With optB88-vdW, we obtain for SrCu2Al3 (P6/mmm) (on the lattice of SrAg2Al3) a density of states within about 0.2 eV of the Fermi level of 0.354 states/eV per atom. Calculations on Au2BCIn2Ni4 (I4/mmm) with SevenNet-l3i5 (machine-learned potential) (remark: without LO-TO splitting) yield a highest zone-center phonon of 833 cm-1. Calculations on AlFe2Ni2 (R-3m) with r2SCAN+rVV10 yield a volume of 11.5 Å³/atom. With PET-OMat-S (machine-learned potential), we obtain for GaIn2N3 (I-4m2) a formation energy of -0.10 eV/atom. Calculations on CoIr (Fddd) with r²SCAN yield a magnetic moment of 0.93 μB/atom. Calculations on Sr3MgO (Pm-3m) with r²SCAN yield an electron-phonon coupling constant λ of 0.318 and an electrons' mean free path at 300 K of 5.849 nm. Calculations on Au2SnY2 (Immm) with HSE yield a formation energy of -0.81 eV/atom. With r²SCAN, we obtain for Y3Fe2Mg (P4/mmm) (remark: doubtful: it relaxed to a cell whose proportions differ from the given one's by over 8%) a lowest optical phonon at the zone centre (negative if imaginary) of 67.87 cm⁻¹. Calculations on LaOPZn (R-3m) (-1.5% [11-20] uniaxial strain) with GGA-PBEsol (remark: without LO-TO splitting) yield a highest zone-center phonon of 409 cm-1. With r²SCAN, we obtain for Mg2SeTe (R3m) ((0001) in-plane biaxial strain of -2.4%) a strain normal to the (0001) plane of 1.818 %. With r²SCAN, we obtain for In5As4Sb (I-4m2) a lowest optical phonon at the zone centre (negative if imaginary) of 37.94 cm⁻¹. With MACE-MPA-0 (machine-learned potential), we obtain for As2Cd2Mg (P-3m1) a formation energy of -0.23 eV/atom.